Calculated properties

AgCd2AlTe4 [Amm2], Fe_Cd center (site 2 of 2), 25% Fe-doped | HSE06 | theoretical largest eigenvalue gap in the neighborhood of the Fermi level 1.104 eV | theoretical highest occupied to lowest unoccupied eigenvalue gap 1.104 eV | total spin moment per cell 4 Bohr magnetons | largest on-site spin moment 3.542 Bohr magnetons
Sb2SeTe2 [R-3m] | SevenNet-0+D3(BJ) (machine-learned potential) | cell volume per atom 29.6 Å³/atom
CrOCl [Pmmn], sheet, 2 layers | HSE06 | total magnetic moment per atom 1.00 μ_B/atom
AlB3P2As2 [R3m] | PET-OMAD-S (machine-learned potential) | single-crystal elastic constant C44 67.64 GPa | VRH Poisson's ratio 0.225 | HV (empirical estimate) 11.94 GPa | polycrystalline longitudinal elastic wave velocity vl 7.610 km s⁻¹ | shear sound speed (polycrystalline) 4.532 km s⁻¹ | θD^el 610.9 K
ordered Mg0.25Cd0.25Zn0.5O [P3m1] | PBEsol+D3(BJ) | mh* (harmonic average over directions) 0.668 m_0
Ba2HfPbO6 [P4/mmm] | LDA | theoretical E_gap 0.17 eV
NbMoB4 [P6/mmm], (11-20) surface, 7.7 Å thin film | SevenNet-l3i5 (machine-learned potential) | surface energy σ 1.68 J/m²
Ta2W3 [Fmmm] | PBE (remark: doubtful: it includes the strain energy of another functional's geometry) | formation energy from the elements -0.03 eV atom⁻¹